* tetragonal Tl2PBi (I-42d): r2SCAN V/N 33.7 A^3/atom
* Ga3Al5PAs7 (R3m): GFN1-xTB (tight binding) V/N 22.4 A^3/atom
* cubic HfO2 (Pa-3), at the lattice parameters of PtO2: M06-SX threshold energy for strong absorption (10 per micrometer) 7.525 eV, R at 589 nm 12.13 %, refractive index at 589 nm 2.069, extinction coefficient κ (λ = 589 nm) 0.000, refractive index at 193 nm 2.459, extinction coefficient κ (λ = 193 nm) 0.000; vs experiment: unstrained HfO2 (phase not stated): refractive index 2.08 (at 600 nm, 298 K)
* monoclinic Si5S6 (C2/m), uniaxial [100] strain of +1.6%: r2SCAN-L calculated bandgap 0.00 eV
* triclinic GaBrI2 (P-1), at 4 gigapascals: HSE06+D3 calculated minimum direct energy gap 2.690 eV
* triclinic CdHgZn2Te2Se2 (P1): r2SCAN effective mass of electrons 0.07 m_e
* trigonal Cd6Zn2Se5Te3 (P3m1): PBEsol+D3(BJ) (remark: doubtful: it includes the strain energy of another functional's geometry) formation energy from the elements -0.33 eV/atom
* tetragonal SrMoPO2 (P4/mmm): r2SCAN density ρ 5.225 g/cm^3, mean nearest-neighbour distance 2.261 Å, unit-cell parameter a 4.030 Å, c lattice constant 4.823 Å, average distance from the P site to its 2 nearest neighbors 2.412 Å